First-principles data

Within r2SCAN, Zn2SnO4 (P4122) with Ta/(Ta+Sn) = 6.25% (7.7×10²⁰ cm⁻³) (periodic neutral impurities, r2SCAN lattice of the undoped host, spin-orbit coupling neglected) (remark: not checked against measurements) is found to have an εF − εc of 0.940 eV.